crystal	system	method	remark	result
gaseous [Sc(NHMe)3]2	-	PBE0-D3(BJ)	-	electric dipole moment 0.01 D; energy of the highest occupied molecular orbital -5.93 eV; calculated HOMO-LUMO separation 5.35 eV; zero-point energy (ZPE) 840.0 kJ mol⁻¹; S°(298 K) 714 J/(mol K); harmonic wavenumber of the strongest infrared band 2974 1/cm
an isolated pair of neutral Ni and Cd atoms	lowest electronic state found, positive if the Cd end is positive	scalar-relativistic r²SCAN	-	electric dipole moment at an internuclear distance of 1.3 Å -0.92 D; electric dipole moment at an internuclear distance of 1.4 Å -0.91 D; electric dipole moment at an internuclear distance of 1.5 Å -0.69 D; electric dipole moment at an internuclear distance of 1.6 Å -0.42 D; electric dipole moment at an internuclear distance of 1.8 Å 0.25 D; electric dipole moment at an internuclear distance of 2 Å 0.33 D
gaseous Pt(CH3)3I	-	ωB97X-D3(BJ)	-	dipole moment μ 4.54 D
gaseous Ru(C6H6)(chd)	chd: 1,3-cyclohexadiene	PBE0-D3(BJ)	-	dipole moment μ 1.79 D; HOMO level -5.39 eV; calculated HOMO/LUMO gap, ΔE(H-L) 5.12 eV; zero-point energy (ZPE) 597.6 kJ mol⁻¹; S°(298 K) 427 J/(mol K)
helium–manganese neutral-atom pair in isolation	for the lowest state found, signed by the polarity of the manganese end	scalar-relativistic r²SCAN	-	electric dipole moment at an internuclear distance of 2 Å -1.91 D; electric dipole moment at an internuclear distance of 2.2 Å -1.55 D; electric dipole moment at an internuclear distance of 2.4 Å -1.22 D; electric dipole moment at an internuclear distance of 2.6 Å -0.93 D; electric dipole moment at an internuclear distance of 2.8 Å -0.68 D; electric dipole moment at an internuclear distance of 3 Å -0.48 D
gaseous WO(OOH)Cl3	-	ωB97X-D3(BJ)	-	dipole moment μ 2.01 D
gaseous Ta(NMe2)2	-	PBE0-D3(BJ)	-	electric dipole moment 0.96 D; energy of the highest occupied molecular orbital -4.19 eV; calculated HOMO-LUMO separation 3.09 eV; zero-point energy (ZPE) 426.9 kJ mol⁻¹; S°(298 K) 428 J/(mol K); harmonic wavenumber of the strongest infrared band 2993 1/cm
fluorine–antimony neutral-atom pair in isolation	for the lowest state found, signed by the polarity of the antimony end	scalar-relativistic r²SCAN	-	electric dipole moment at an internuclear distance of 0.2 Å -1.54 D; electric dipole moment at an internuclear distance of 0.25 Å -2.15 D; electric dipole moment at an internuclear distance of 0.3 Å -2.79 D; electric dipole moment at an internuclear distance of 0.35 Å -3.66 D; electric dipole moment at an internuclear distance of 0.4 Å -3.30 D; electric dipole moment at an internuclear distance of 0.45 Å -2.72 D
gaseous SnF3	-	PBE0-D3(BJ)	-	electric dipole moment 3.10 D; energy of the highest occupied molecular orbital -8.77 eV; calculated HOMO-LUMO separation 3.22 eV; zero-point energy (ZPE) 14.0 kJ mol⁻¹; S°(298 K) 316 J/(mol K); harmonic wavenumber of the strongest infrared band 625 1/cm
gaseous In(NMe2)(OiPr)2	-	PBE0-D3(BJ)	-	electric dipole moment 1.95 D; energy of the highest occupied molecular orbital -6.09 eV; calculated HOMO-LUMO separation 4.98 eV; zero-point energy (ZPE) 726.0 kJ mol⁻¹; S°(298 K) 573 J/(mol K); harmonic wavenumber of the strongest infrared band 1003 1/cm
gaseous WI5	name: tungsten pentaiodide	ωB97M-V without VV10//ωB97X-D3(BJ)	-	μ 2.26 D
barium–iridium neutral-atom pair in isolation	for the lowest state found, signed by the polarity of the iridium end	scalar-relativistic r²SCAN	-	electric dipole moment at an internuclear distance of 0.4 Å -4.80 D; electric dipole moment at an internuclear distance of 0.45 Å -4.11 D; electric dipole moment at an internuclear distance of 0.5 Å -1.88 D; electric dipole moment at an internuclear distance of 0.6 Å -2.42 D; electric dipole moment at an internuclear distance of 0.7 Å -3.40 D; electric dipole moment at an internuclear distance of 0.8 Å -0.55 D
gaseous C(OH)2	name: dihydroxocarbon	ωB97M-V without VV10//ωB97X-D3(BJ)	-	μ 0.58 D
gaseous Al(hmds)3	hmds: bis(trimethylsilyl)amido	PBE0-D3(BJ)	-	electric dipole moment 0.00 D; energy of the highest occupied molecular orbital -6.86 eV; calculated HOMO-LUMO separation 6.51 eV; zero-point energy (ZPE) 1814.7 kJ mol⁻¹; S°(298 K) 1085 J/(mol K); harmonic wavenumber of the strongest infrared band 936 1/cm
gaseous HfMeF2	name: difluoro(methyl)hafnium	ωB97M-V without VV10//ωB97X-D3(BJ)	-	μ 1.22 D
gaseous NiCl2(CO)	-	PBE0-D3(BJ)	a ground state's spin is unsure	electric dipole moment 2.86 D; energy of the highest occupied molecular orbital -8.33 eV; calculated HOMO-LUMO separation 4.07 eV; zero-point energy (ZPE) 25.1 kJ mol⁻¹; S°(298 K) 365 J/(mol K); harmonic wavenumber of the strongest infrared band 2281 1/cm